First-principles data

Compound, Symmetry, Case, Theory, Remark, Result
Hf2ZrTiO8, P-42m, +2.4% biaxial strain in the (001) plane, PW91, doubtful, hole mass (harmonic mean over directions) 1.931 m_e
monoclinic tantalum niobium vanadium oxide Ta2NbVO10, No. 6, "-2.4% biaxial strain parallel to (001), zero out-of-plane strain", r²SCAN, -, "hole mass (harmonic mean over directions) 2.342 m_e; energy relative to the unstrained cell 21.68 meV/atom; mean in-plane stress, positive in tension -11.25 GPa"